Compound & Symmetry & System & Functional & Remark & Result \\
\hline
SrMg2H6 & No. 162 & -2.25% biaxial strain in the (11-20) plane & PBEsol & - & frequency of the lowest Γ-point optical mode (negative values denote imaginary frequencies) -61.05 cm⁻¹ \\
ordered Zn0.5Hg0.5S & No. 156 & on the lattice of ZnHgSe2 & PBEsol & - & frequency of the lowest Γ-point optical mode (negative values denote imaginary frequencies) 29.27 cm⁻¹ \\
Ta2CO & No. 156 & - & LDA & - & frequency of the lowest Γ-point optical mode (negative values denote imaginary frequencies) 97.69 cm⁻¹ \\
Ti2CuAl3 & No. 166 & - & r2SCAN & - & frequency of the lowest Γ-point optical mode (negative values denote imaginary frequencies) 124.0 cm⁻¹ \\
SrAg2Se2 & I4/mmm & - & PBEsol & - & frequency of the lowest Γ-point optical mode (negative values denote imaginary frequencies) 48.17 cm⁻¹ \\
CaTiN2 & No. 166 & - & PBEsol & - & frequency of the lowest Γ-point optical mode (negative values denote imaginary frequencies) -68.60 cm⁻¹ \\
ordered Ca2Se0.5S2.5 & No. 8 & on the lattice of Ba4SeS5 & r2SCAN & - & frequency of the lowest Γ-point optical mode (negative values denote imaginary frequencies) -58.27 cm⁻¹; long-wavelength index of refraction (isotropic average) 2.261 \\
CoPt3O6 & No. 65 & at 4 GPa & r2SCAN & not the ground state & frequency of the lowest Γ-point optical mode (negative values denote imaginary frequencies) 114.2 cm⁻¹ \\
BaHfSb2O8 & No. 12 & - & r2SCAN+D3(BJ)-ATM & - & frequency of the lowest Γ-point optical mode (negative values denote imaginary frequencies) -27.68 cm⁻¹; average ε∞ 3.369; long-wavelength index of refraction (isotropic average) 1.835 \\
Lu2CrO6 & No. 121 & - & r2SCAN & - & frequency of the lowest Γ-point optical mode (negative values denote imaginary frequencies) 74.94 cm⁻¹; average ε∞ 4.293; long-wavelength index of refraction (isotropic average) 2.072; refractive index difference ne − no -0.023 \\
LiRuAs & No. 189 & - & MACE-MPA-0 (machine-learned potential) & - & frequency of the lowest Γ-point optical mode (negative values denote imaginary frequencies) 102.6 cm⁻¹ \\
HfRu3N4 & Pm-3m & - & PBEsol & - & frequency of the lowest Γ-point optical mode (negative values denote imaginary frequencies) -404.4 cm⁻¹ \\